DFT results

rev-vdW-DF2 gives the reaction chain-C6* → CCCC* + C2* on Al/Ir-terminated IrAl(110) (chain-C6: a chain of bare carbon atoms) a length of the breaking C-C bond at the TS of 1.92 angstrom, a ν‡ (magnitude of the imaginary frequency, fixed slab) of 522 1/cm, a net adsorbate charge at the transition state from Bader analysis of -2.49 e and a ΔZPE‡ (forward) of -0.05 eV.
r2SCAN+rVV10 gives ZrCp(NMe2)3 adsorbed on bare RuAl(110) (molecularly adsorbed at 1.00 per nm²) a shortest adsorbate–surface N–Al distance of 2.25 angstrom, a shortest adsorbate–surface N–Ru distance of 2.21 angstrom, a shortest adsorbate–surface H–Ru distance of 1.96 angstrom, a largest change in Zr–N bond distance upon adsorption of 0.156 angstrom, a largest change in Zr–C bond distance upon adsorption of 0.099 angstrom and a largest change in C–H bond distance upon adsorption of 0.037 angstrom.
r2SCAN+rVV10 predicts that the reaction SiMe3(NEt2) → SiMe3* + NEt2* (SiMe3(NEt2) = (diethylamino)trimethylsilane) on a-HfO2 (6.7 OH/nm²) (supercell area of 1.19 nm²) (remark: a product has no bond to the surface, and might desorb; one patch of a glass that a learned potential made) has a d_Si-O (new bond, product state) of 1.65 angstrom and a d_N-Hf (new bond, product state) of 2.18 angstrom.
rev-vdW-DF2 predicts that the band of the O-H stretch of OH bonded to two Zr (the lower in wavenumber of 2 such; one mode per cell) at the reacting site after the step O-H* + HfCl4 → O-HfCl3* + HCl on hydroxylated m-ZrO2(-111) (4.5 μ-OH per nm²) (simulation cell of 1.3 nm²) (remark: such values missed their lab check in r2SCAN+rVV10; the product may have lower forms) has a harmonic normal-mode frequency of 3585 1/cm.
r2SCAN+rVV10 predicts that polar orthorhombic (Pca21) ZrO2 with Y on 3.12% of the cation sites, Sc on 3.12% of the cation sites and compensating vacancies on 1.56% of the O sites (stress-free, one quasi-random Zr30YScO63 cell) has a crystal density of 5.902 g cm⁻³ and an effective polar optical phonon frequency of 303 1/cm.
transition-state theory on rev-vdW-DF2//r2SCAN+rVV10 gives the reaction Ru(chd)(CO)3 → C9H7O3Ru* + H* (by C-H scission; Ru(chd)(CO)3 = tricarbonyl(1,3-cyclohexadiene)ruthenium) at a full inhibitor layer of trimethoxy(propyl)silane (bound by Si(nPr)(OMe)3 → SiC6H15O3* + ½ H2; 1.9 per nm²) on bare Ru(0001) surface (surface cell area 1.57 nm², p = 10 Pa) (remark: not checked against measurements; an unconfirmed saddle; no path to this product was searched; the inhibitors move aside, over an unknown barrier; with estimated vibrations) a log10 of the net turnover frequency in s⁻¹ at 150 °C, neglecting competing reactions of -16.3, a log10 of the net turnover frequency in s⁻¹ at 250 °C, neglecting competing reactions of -14.0 and a log10 of the net turnover frequency in s⁻¹ at 350 °C, neglecting competing reactions of -12.3.
r2SCAN predicts that a Zn atom (bonded to 3 O; to 4 O without the defect; 1.68 Å from the defect) at an O vacancy (charge 0; the missing O was bonded to 2 In and 1 Zn; nearest metals Zn at 1.7 Å, In at 1.9 Å, In at 2.1 Å, In at 3.3 Å and Zn at 3.5 Å) in a-InGaZnO (In:Ga:Zn = 2:1:3) (remark: such values missed their lab check; a learned potential made the glass; it may ionize in a larger cell) has a nuclear quadrupole coupling constant C_Q of ⁶⁷Zn of -21.0 MHz and an electric field gradient asymmetry parameter of 0.83.
ωB97M-V//PBE0-D3(BJ) predicts that the gas-phase reaction SiMe3Cl + HF → SiMe2FCl + CH4 (remark: not checked against measurements; the barrier from the reactants' complex may be much higher) has a single-step enthalpy barrier at 298 K from separated reactants of 131.5 kJ mol⁻¹, a Gibbs free energy of activation at 298 K and 1 bar (one step, relative to separated reactants) of 173 kJ mol⁻¹, a Gibbs free energy of activation at 500 K and 1 bar (one step, relative to separated reactants) of 203 kJ mol⁻¹ and a Gibbs free energy of activation at 700 K and 1 bar (one step, relative to separated reactants) of 234 kJ mol⁻¹.
r2SCAN+rVV10 gives pseudomorphic Ni on TiN(111), θ_O = 1 ML on the sites of the next N plane (2 atomic layers) (remark: an idealized termination) a work function (WF) of 4.15 eV, a shortest distance between the first layer and substrate O atoms of 1.92 angstrom, a first-layer Bader charge per atom of 0.27 e, an absolute Hirshfeld spin moment per atom of the top layer of 0.93 μ_B and a top-layer d-band centroid relative to the Fermi energy of -1.73 eV.
transition-state theory on rev-vdW-DF2//r2SCAN+rVV10 predicts that the reaction [C5H13O2Si]* + Ru(tmm)(CO)3 → [C5H13O2Si]Ru(tmm)(CO)2* + CO (Ru(tmm)(CO)3 = tricarbonyl(trimethylenemethane)ruthenium) at a full inhibitor layer of trimethoxy(propyl)silane (bound by Si(nPr)(OMe)3 + H* → SiC5H13O2* + CH4O; 1.6 per nm²), less one molecule per cell, on a-Ta2O5 (4.7 OH/nm²) (surface cell area 1.27 nm², p = 10 Pa) (remark: not checked against measurements; an unconfirmed saddle; one patch of a glass that a learned potential made; the slab has a lower form; with estimated vibrations) has a log10 of the net turnover frequency in s⁻¹ at 150 °C, neglecting competing reactions of -17.7, a log10 of the net turnover frequency in s⁻¹ at 250 °C, neglecting competing reactions of -14.5 and a log10 of the net turnover frequency in s⁻¹ at 350 °C, neglecting competing reactions of -12.3.
r2SCAN+rVV10 gives the etch step *RhCl2 + *Cl → RhCl3(g) (the Rh is an adatom, and takes Cl from the terrace) on (111) surface of rhodium carrying 4.0 Cl per nm² on the terrace (cell area 0.99 nm²) (remark: not checked against measurements; r2SCAN+rVV10's magnetism here may be an artefact) a reaction energy to the adsorbed products, before desorption of 0.26 eV.
r2SCAN+rVV10 gives P21/c Hf0.5Zr0.5O2 with 3.12% of the cations replaced by Ba, charge-balanced by O vacancies at 1.56% site concentration (coherent with the (111) plane of the polar phase at -1% biaxial strain, in its own most stable orientation, one SQS supercell (Zr16Hf15BaO63)) (remark: the monoclinic phase is strongly distorted) an ECN(Ba) of 6.3, an average bond length l_av of Ba of 2.563 angstrom, an ECN(Hf) of 6.2, an average bond length l_av of Hf of 2.105 angstrom, an ECN(Zr) of 6.3 and an average bond length l_av of Zr of 2.131 angstrom.
PBEsol + dilute-defect thermodynamics gives interstitial Ti in Al3Ti in I4/mmm (D022 structure) (remark: not checked against measurements; a host atom left its site as it relaxed; may not be converged with the cell's size) an E_f,eff (low T, stoichiometric composition) of 4.15 eV.
PBEsol on HSE06 geometries gives a carbon–silicon divacancy (V_C–V_Si) in 3C-silicon carbide in #216 (3C polytype, charge -1, spin 1/2, about Cs symmetry, nucleus: Si with 4 C at 1.83 to 1.91 Å, 1.83 Å from the atom with the most spin) (remark: the isotropic part lacks core polarization) a ²⁹Si isotropic hyperfine coupling constant of 19.9 MHz and an anisotropic HF interaction constant b for ²⁹Si (defined by A∥ = a + 2b) of 0.22 MHz.
PBE0-D3(BJ)/SMD//B3LYP-D4 predicts that Si–C bond cleavage in the low-k organosilicate cluster model Si(OSiH3)3–CH3 by F⁻ with NH4⁺ in aqueous solution (direct mechanism with no adduct intermediate, 3 additional explicit waters, preformed etchant complex at 1 mol/L) (remark: this method missed its lab check; the change with temperature is unreliable) has a lg(k/s⁻¹) per bond from Eyring theory at 80 °C and c(preassociated etchant) = 1 mol/L of -16.0.
r2SCAN gives aluminum substituting for indium together with added hydrogen near the amorphous Al2O3/amorphous In3GaZn2O8 interface (z = 2.3 Å into amorphous In3GaZn2O8, with z = 0 at interface 1) (remark: one site in one model; one charge is only metastable; the glass itself may hold the carrier; the same calculation in HSE06 missed its lab check) an E(0/-1) − E_V, with E_V of amorphous In3GaZn2O8 of -0.38 eV.
HSE06 gives the tin–hydrogen complex (Sn_Si–H_i) in silicon (charge 0, spin 1/2, about C3v symmetry, nucleus: Si with 1 H at 1.56 Å, 3 Si at 2.34 to 2.35 Å and 1 Sn at 2.83 Å, 2.83 Å from the atom with the most spin) (remark: this charge is never the stable one; sensitive to the k-mesh; the isotropic part lacks core polarization) an eigenvalue of A(²⁹Si) closest to zero of 2.92 MHz, a ²⁹Si principal hyperfine coupling constant (intermediate in magnitude) of 2.92 MHz and a ²⁹Si A-tensor eigenvalue of greatest magnitude of 7.22 MHz.
r2SCAN with half a core hole predicts that an O atom (of a hydroxyl; neighbours Ga at 1.97 Å (which has 5 O), Zn at 2.10 Å (4 O), Zn at 2.21 Å (4 O); H at 0.971 Å; 0.97 Å from the defect) at interstitial H (charge +1; as a hydroxyl; nearest metals Ga at 2.3 Å, Zn at 2.4 Å, Zn at 2.5 Å, Zn at 2.6 Å and In at 3.1 Å) in a-InGaZnO (In:Ga:Zn = 1:1:2) (1 eV broadening applied, energy calibrant: measured ZnO peak) (remark: not checked against measurements; a learned potential made the glass) has an O K-edge XAS peak cross-section (1st of 3 peaks) of 1.47 Mb, an O K-edge XANES peak height (absolute cross section, 2nd of 3 peaks) of 1.02 Mb and an O K-edge XAS peak height (absolute cross section, 3rd of 3 peaks) of 0.96 Mb.
RPBE on r2SCAN geometries predicts that Ir on Ru's site in amorphous Ru72B28 (mean over sites) (remark: not checked against measurements; a learned potential made the glass; sites were chosen for an easy hop of the host's atom) has a binding energy of the solute–V_Ru pair at neighbouring sites (positive = bound) of 0.06 eV and an E_m (hop into adjacent Ru vacancy) of 0.69 eV.
PBEsol predicts that a rutile cell of 8 TiO2 formula units with 2 Ti replaced with Al and 1 O atom removed (lowest-energy configuration found, (110) film under -2% biaxial strain, space group Cm, ideal rutile axes with a ≤ b) (remark: the same calculation in r2SCAN+rVV10 missed its lab check; r2SCAN+rVV10 missed a lab check of how strain shifts anatase's soft mode; undoped rutile TiO2 comes out much too soft) has an ω_soft (E ∥ a) of 264 1/cm, a b-axis soft-mode frequency of 264 1/cm, a c-axis soft-mode frequency of 191 1/cm, a fraction of the a-axis ionic permittivity due to the soft mode of 0.18, a ratio of the soft-mode dielectric strength to the ionic permittivity along b of 0.18 and a soft-mode fraction of the ionic dielectric constant along c of 0.14.
rev-vdW-DF2 predicts that the elementary step CH3CO* → CH3* + CO* on Ni-terminated δ-phase Ni2Si(100) (b < a < c setting) has a length of the breaking C-C bond at the TS of 1.86 angstrom, a ν‡ (magnitude of the imaginary frequency, fixed slab) of 389 1/cm, a net adsorbate charge at the transition state from Bader analysis of -0.28 e and a ΔZPE‡ (forward) of -0.06 eV.
rev-vdW-DF2//r2SCAN+rVV10 gives pinacolborane adsorbed on clean TiN (100) facet (supercell area of 1.16 nm²) (remark: not checked against measurements) an adsorption energy for molecular (undissociated) adsorption, negative if favourable of -1.45 eV.
HSE06 ΔSCF gives an O atom (bonded to 2 Si at 1.61 to 1.63 Å with an angle of 140°; 1.9 Å from the defect's centre; 0.3 Å into the amorphous SiO2 from the interface) at an O vacancy with added H (charge +1; 1.3 Å into the Si from the interface) in a stack of structural model 2 of SiO2 on (001)-oriented Si (remark: atoms' shifts narrowly missed their lab check; one small model of the interface) an O 1s core-level shift relative to the same atom in the defect-free structure of 0.74 eV.
HSE06 (partly with r2SCAN force constants) + T-matrix and Boltzmann transport predicts that nitrogen substituting for oxygen (N_O) in β-gallium(III) oxide (threefold-coordinated O site with two tetrahedral Ga neighbors, -1 charge state, free-carrier scattering neglected, defect concentration 1×10²⁰ cm⁻³, T = 300 K, RTA) (remark: the same calculation in r2SCAN missed its lab check on dopants that give free carriers; the defect's scattering is probably a little low) has a phonon frequency f_50 at 50% of the accumulated κ_ph of 2.2 THz and a phonon mean free path at 50% cumulative thermal conductivity of 77 nm.
r2SCAN gives slip by 1/2[1-10] on (111) in BAs in F-43m (in the shuffle set) (remark: not checked against measurements) an unstable stacking fault energy γ_usf with in-plane relaxation also allowed of 2962 mJ/m² and a position of the unstable stacking fault as a fraction of the slip vector (normal and lateral relaxation) of 0.5.
HSE06 predicts that amorphous indium zinc oxide (In:Zn = 1:2 in atomic ratio) with interstitial hydrogen (mean across sites) (remark: a learned potential made the glass; not checked against measurements; in r2SCAN it would probably ionise first at some sites; a larger cell would probably lower r2SCAN's barrier at some sites) has a minimum single-hop migration barrier of H among metal sites, q = -1 of 0.70 eV.
r2SCAN+rVV10 predicts that the band of the O-H stretch of hydrogen-bonded OH bonded to Si (the higher in wavenumber of 2 such; one mode per cell) at the reacting site after the step O-H* + SiH3(NiPr2) → O-SiH3* + HNiPr2 on amorphous SiO2 with a surface OH density of 4.1 nm⁻² (simulation cell of 1.5 nm²) (remark: such values missed their lab check in r2SCAN+rVV10; one small patch, and a learned potential made the glass; the product may have lower forms) has a harmonic normal-mode frequency of 3599 1/cm and a harmonic frequency with H replaced by D of 2621 1/cm.
HSE06 on r2SCAN geometries predicts that an O atom (bonded to 2 In and 1 Ga; 2.83 Å from the defect) at an O vacancy holding one H (charge -1; as H on metal; the missing O was bonded to 3 In and 1 Zn; nearest metals Zn at 1.6 Å, In at 1.9 Å, In at 2.4 Å, In at 2.4 Å and Ga at 3.5 Å) in amorphous InGaZnO4 (remark: such values missed their lab check; a learned potential made the glass; metals trap two of the electrons, and in HSE06 such forms are almost never as stable as charge +1) has a ¹⁷O QCC (C_Q) of 5.74 MHz.
rev-vdW-DF2 with HSE06 band edges predicts that interstitial sodium (Na_i) in magnesium aluminum oxide spinel (μ_i = μ_i(pure element) for every species) (remark: a lower state may be missing; not checked against measurements) has a formation energy ΔE_f with the Fermi level at the center of the bandgap of 2.44 eV and a defect charge state q (E_F at midgap) of 1 e.
optB88-vdW//rev-vdW-DF2 predicts that CH3C(CH2)(CH3)N_ad → CH3C(CH2)CH3_ad + N_ad on TaN(10-11) (ε phase, N termination) (remark: not checked against measurements) has a Δ_rE for separately adsorbed species of -0.35 eV.
r2SCAN+rVV10 predicts that antipolar orthorhombic (Pbca) ZrO2 doped with 3.12 cat.% Mg, charge-compensated by oxygen vacancies on 1.56% of the O sites (coherent with the (111) plane of the polar phase at +2% biaxial strain, in its own most stable orientation, one SQS supercell (Zr31MgO63)) has an ECN(Mg) of 5.8, an average bond length l_av of Mg of 2.156 angstrom, an ECN(Zr) of 6.7, an average bond length l_av of Zr of 2.160 angstrom, an ECN(O) of 3.4 and an average bond length l_av of O of 2.159 angstrom.
unimolecular rate theory on CCSD(T)//PBE0-D3(BJ) predicts that gaseous CO2 (10 Pa in 100 Pa N2) (remark: the same calculation in ωB97M-V missed its lab check on main-group rates; the fastest channel needs a change of spin, so may be far slower) has an upper-limit log10 k_tot (k_tot in s⁻¹), single-step unimolecular dissociation, all channels, 100 °C of -61.5, an upper-limit log10 k_tot (k_tot in s⁻¹), single-step unimolecular dissociation, all channels, 200 °C of -46.3, an upper-limit log10 k_tot (k_tot in s⁻¹), single-step unimolecular dissociation, all channels, 300 °C of -36.4 and an upper-limit log10 k_tot (k_tot in s⁻¹), single-step unimolecular dissociation, all channels, 400 °C of -29.5.